Calculated properties

Task: estimate the harmonic transition-state theory on rev-vdW-DF2 result for the reaction Ru(C2H5)Cp(CO)2* → Ru(C2H4)Cp(CO)2* + H* on Ru(0001) precovered with 10.1 O per nm² (in-plane cell area 1.59 nm²) (remark: this method missed its lab check on clean surfaces' barriers; may be too fast, as any rise to the separated fragments isn't counted).
Answer: log10 of the forward rate coefficient in s⁻¹ at 200 °C 8.0, log10 of the forward rate coefficient in s⁻¹ at 300 °C 9.1 and log10 of the forward rate coefficient in s⁻¹ at 400 °C 9.9

Task: estimate the harmonic transition-state theory on RPBE//rev-vdW-DF2 result for the conversion of surface-bound MoF$_{6}$ and SiH$_{3}$ into surface-bound MoF$_{5}$ and SiH$_{3}$F on Mo(110) (remark: an adsorbed state has a lower form, perhaps behind a barrier; only an estimate, as no saddle converged).
Answer: 200 °C forward rate constant per site at unit coverages, log10(k/s⁻¹) -0.2, 300 °C forward rate constant per site at unit coverages, log10(k/s⁻¹) 2.0 and 400 °C forward rate constant per site at unit coverages, log10(k/s⁻¹) 3.6